First-principles data

* Sr22Nb10O47 in No. 1: DFT (r2SCAN) formation energy -3.12 eV per atom
* C7H3Br2NO in No. 2: r2SCAN+rVV10 hole mass (at 3° from [111]) 3.9 m_e, hole mass (at 23° from [10−1]) 22 m_e, hole mass (at 19° from [1−11]) 30 m_e
* C10H7ClN4O7 in P-1: r2SCAN+rVV10 mean Bader charge (C) 0.57 e, mean Bader charge (H) 0.25 e, mean Bader charge (O) -0.79 e, mean Bader charge (N) -0.45 e, mean Bader charge (Cl) -0.11 e
* Mn3NiIr4 in Pmmm: DFT (r2SCAN) states at Fermi level with spin-orbit coupling 0.59 per eV per atom, cohesive energy with spin-orbit coupling 5.32 eV/atom
* AgInF4 in No. 15: DFT (r2SCAN) volume 14.4 Å³ per atom
* K6ZnBi5 in No. 59: r2SCAN+rVV10 mean Bader charge (K) 0.75 e, mean Bader charge (Zn) -0.02 e, mean Bader charge (Bi) -0.89 e
* NaNp2F8 in No. 2: r2SCAN+U mean Bader charge (Na) 0.92 e, mean Bader charge (Np) 2.65 e, mean Bader charge (F) -0.78 e
* SiSb2 in Pbam: r2SCAN+rVV10 shifted to the HSE06 gap refractive index at 589 nm (along a) 4.90, refractive index at 589 nm (along b) 5.37, refractive index at 589 nm (along c) 5.52